Calculated properties

When Ti on Mg's site in MgZn3Se4 (space group P-43m) (an ordered alloy) is calculated with DD-RSH-CAM (remark: this method missed its lab check), the highest stable charge q is 2 e and the minimum stable charge state is 0.00 e. When Cl on Se's site in Zn4SeS3 (space group P-43m) (an ordered alloy) is calculated with r2SCAN with HSE06 band edges (remark: this method missed its lab check), the highest stable charge q is 1 e and the minimum stable charge state is 0.00 e. When substitutional Ta on the In site in ordered In0.5Al0.5P (space group P-4m2) is calculated with hybrid DFT (HSE06), the highest stable charge q is 2 e. When a N interstitial in Bi1 Sb1 Te3 (space group P2/m) (alloy with an ordered atomic arrangement) is calculated with r2SCAN+rVV10 with HSE06 band edges (remark: a lower state may be missing; a further charge may be stable; this method missed its lab check), the highest stable charge q is 0.00 e and the minimum stable charge state is -1 e. When an adatom of N on free-standing monolayer ZrNCl (β) is calculated with hybrid DFT (HSE06) (remark: a further charge may be stable), the highest accessible stable charge state q is 1 e and the lowest stable charge state is 0.00 e. When a Pt interstitial in gallium monophosphide is calculated with r2SCAN with HSE06 band edges (remark: a lower state may be missing; a further charge may be stable; a charge may not be stable), the highest stable charge q is 2 e. When interstitial Pd in Al4Sb3As (space group P-43m) (an ordered alloy) is calculated with hybrid DFT (HSE06) (remark: a lower state may be missing; a charge may not be stable; this method missed its lab check), the highest stable charge q is 1 e and the minimum stable charge state is 0.00 e. When interstitial Si in MgZnSe2 (space group P-4m2) (an ordered alloy) is calculated with hybrid DFT (HSE06) (remark: a lower state may be missing; the guest may have taken a host atom's site; a further charge may be stable; this method missed its lab check), the highest stable charge q is 4 e. When substitutional Ru on the Cd site in cadmium(II) telluride is calculated with r2SCAN+rVV10 with HSE06 band edges, the highest stable charge q is 2 e and the minimum stable charge state is -1 e. We ran hybrid DFT (HSE06) on substitutional Si on the Sb site in ordered AlSb0.125As0.875 (space group F-43m) (alloy with an ordered atomic arrangement) (remark: not checked against measurements) and found that its highest stable charge q is 0.00 e and its minimum stable charge state is -1 e. We ran r2SCAN with HSE06 band edges on a F interstitial in tritantalum pentanitride (space group Cmcm) (remark: a lower state may be missing; the guest may have taken a host atom's site; a further charge may be stable) and found that its highest stable charge q is 5 e. When Ta on Pb's site in galena (PbS) (space group Fm-3m) is calculated with hybrid DFT (HSE06) (remark: a further charge may be stable; this method missed its lab check), the highest stable charge q is 3 e and the minimum stable charge state is 0.00 e. When As on S's site in Ge4SeS3 (space group P-1) (an ordered alloy, on the 2i site with 3 Ge neighbours at a mean 2.44 Å) is calculated with hybrid DFT (HSE06) (remark: a charge may not be stable; not checked against measurements), the highest stable charge q is 1 e. When a W interstitial in magnesium aluminium oxide spinel is calculated with hybrid DFT (HSE06) (remark: a lower state may be missing; the guest may have taken a host atom's site; this method missed its lab check), the highest stable charge q is 6 e. When substitutional P on the Te site in Bi3 Sb1 Te6 (space group R-3m) (ordered alloy, Wyckoff 6c, site NN: 3 Bi, d_avg = 3.07 Å) is calculated with hybrid DFT (HSE06) (remark: this method missed its lab check), the highest stable charge q is 0.00 e and the minimum stable charge state is -1 e. We ran hybrid DFT (HSE06) on a Cu interstitial in ordered In0.25Al0.75P (space group P-43m) (alloy with an ordered atomic arrangement) (remark: a lower state may be missing; this method missed its lab check) and found that its highest stable charge q is 1 e and its minimum stable charge state is 0.00 e. We ran hybrid DFT (HSE06) on substitutional Sc on the Ge site in α-quartz germanium(IV) oxide (remark: a further charge may be stable; not checked against measurements) and found that its highest stable charge q is 3 e and its minimum stable charge state is -1 e. When interstitial Ag in rutile MgF2 (space group P42/mnm) is calculated with r2SCAN with HSE06 band edges (remark: a lower state may be missing; the guest may have taken a host atom's site; a further charge may be stable), the highest stable charge q is 2 e and the minimum stable charge state is -1 e. When substitutional Nb on the Y site in Y3Al5O12 garnet is calculated with hybrid DFT (HSE06), the highest stable charge q is 2 e. When substitutional Li on the Zr site in ordered Hf0.5Zr0.5O2 (space group P21) (alloy with an ordered atomic arrangement) is calculated with r2SCAN with HSE06 band edges (remark: a further charge may be stable), the highest stable charge q is 2 e and the minimum stable charge state is -3 e. We ran hybrid DFT (HSE06) on Ag on B's site in zinc-blende BP (space group F-43m) and found that its highest stable charge q is 1 e and its minimum stable charge state is -1 e. When a Li substitutional in germanium is calculated with r2SCAN with HSE06 band edges (remark: a further charge may be stable; this method missed its lab check), the highest stable charge q is 0.00 e. We ran hybrid DFT (HSE06) on substitutional Ir on the Al site in zincblende aluminum monophosphide and found that its highest stable charge q is 2 e and its minimum stable charge state is -1 e. We ran r2SCAN with HSE06 band edges on interstitial Li in YAl3N4 (space group Cm) (an ordered alloy) (remark: a lower state may be missing) and found that its highest stable charge q is 1 e and its minimum stable charge state is 0.00 e. We ran r2SCAN with HSE06 band edges on a Pd interstitial in ordered In0.25Al0.75As (space group P-43m) (alloy with an ordered atomic arrangement) (remark: a lower state may be missing) and found that its highest stable charge q is 1 e and its minimum stable charge state is 0.00 e. When a Pt interstitial in ordered Ga0.875Al0.125As (space group F-43m) (alloy with an ordered atomic arrangement) is calculated with DD-RSH-CAM (remark: a lower state may be missing; a further charge may be stable; a charge may not be stable; this method missed its lab check), the highest stable charge q is 1 e. When substitutional Ag on the Al site in ordered Ga0.75Al0.25P (space group P-43m) (alloy with an ordered atomic arrangement) is calculated with r2SCAN with HSE06 band edges (remark: a charge may not be stable), the highest stable charge q is 1 e. We ran hybrid DFT (HSE06) on substitutional Br on the O site in tetragonal lead(II) titanate (lattice site of multiplicity 1 and Wyckoff letter b, bonded to 1 Ti, bond lengths averaging 1.76 Å) (remark: a further charge may be stable; this method missed its lab check) and found that its highest stable charge q is 1 e and its minimum stable charge state is 0.00 e. When a N interstitial in lead(II) zirconate (space group Pbam) is calculated with r2SCAN with HSE06 band edges (remark: a lower state may be missing; a further charge may be stable), the highest stable charge q is 5 e. We ran DD-RSH-CAM on Cd on As's site in As2Se3 (space group C2/m) (on the 4i site with 6 Se neighbours at a mean 2.68 Å) (remark: a further charge may be stable; this method missed its lab check) and found that its highest stable charge q is 0.00 e and its minimum stable charge state is -1 e. When substitutional Ta on the Zn site in zincblende zinc monosulfide is calculated with r2SCAN with HSE06 band edges, the highest stable charge q is 3 e and the minimum stable charge state is 0.00 e. We ran hybrid DFT (HSE06) on substitutional Si on the Sb site in orthorhombic diantimony trisulfide (at the 4c position, 5 × S at ⟨d⟩ = 2.70 Å) (remark: not checked against measurements) and found that its highest stable charge q is 1 e and its minimum stable charge state is -1 e.